gallium nitride (GaN), oxygen at an interstitial site (O$_{\mathrm{i}}$), charge -1, spin 1/2, about Cs symmetry, nucleus: Ga with 1 O at 1.80 Å and 3 N at 1.93 to 1.94 Å, 3.13 Å from the atom with the most spin | r²SCAN on HSE06 geometries (remark: this charge is never the stable one; the isotropic part lacks core polarization; in a test radical the isotropic part was over 25% off the all-electron value) | isotropic hf interaction constant a of ⁶⁹Ga: -35.4 MHz | Ga-69 dipolar hyperfine constant A$_{dip}$ (A∥ = A$_{iso}$ + 2A_dip): -1.59 MHz
beta-Ga2O3 (C2/m), C on O's site, charge +1, spin 1/2, on the O site with 3 Ga at a mean 1.87 Å, about Cs symmetry, nucleus: Ga with 3 O at 1.83 to 1.91 Å and 1 C at 1.97 Å, 1.97 Å from the atom with the most spin, mean of 2 alike | PBEsol on HSE06 geometries (remark: this charge is never the stable one; the isotropic part lacks core polarization) | isotropic hf interaction constant a of ⁶⁹Ga: -9.52 MHz | Ga-69 dipolar hyperfine constant A$_{dip}$ (A∥ = A$_{iso}$ + 2A_dip): 9.60 MHz
gallium arsenide (GaAs), missing gallium atom next to hydrogen at an interstitial site (v$_{\mathrm{Ga}}$–H$_{\mathrm{i}}$), charge -1, spin 1/2, about Cs symmetry, nucleus: Ga with 4 As at 2.43 to 2.48 Å, 2.43 Å from the atom with the most spin, mean of 2 alike | PBEsol on HSE06 geometries (remark: probably depends on the cell's size; rough, as it's sensitive to the k-mesh; the isotropic part lacks core polarization) | isotropic hf interaction constant a of ⁶⁹Ga: -10.1 MHz | Ga-69 dipolar hyperfine constant A$_{dip}$ (A∥ = A$_{iso}$ + 2A_dip): 1.58 MHz
InGaZnO4 (P2/m), Zn on In's site, Ga and Zn ordered in rows, charge 0, spin 1/2, on the In site with 6 O at a mean 2.19 Å, about C2h symmetry, nucleus: Ga with 5 O at 1.87 to 2.17 Å, 3.89 Å from the atom with the most spin, mean of 2 alike | PBEsol on HSE06 geometries (remark: the isotropic part lacks core polarization) | isotropic hf interaction constant a of ⁶⁹Ga: -6.16 MHz | Ga-69 dipolar hyperfine constant A$_{dip}$ (A∥ = A$_{iso}$ + 2A_dip): -0.09 MHz
α-quartz silica, carbon on the silicon site next to gallium on the silicon site (C$_{\mathrm{Si}}$–Ga$_{\mathrm{Si}}$), charge 0, spin 1/2, about C1 symmetry, nucleus: Ga with 4 O at 1.77 to 1.95 Å, part of the defect, 3.55 Å from the atom with the most spin | HSE06 hybrid DFT (remark: the isotropic part lacks core polarization) | isotropic hf interaction constant a of ⁶⁹Ga: 0.10 MHz | Ga-69 dipolar hyperfine constant A$_{dip}$ (A∥ = A$_{iso}$ + 2A_dip): 0.39 MHz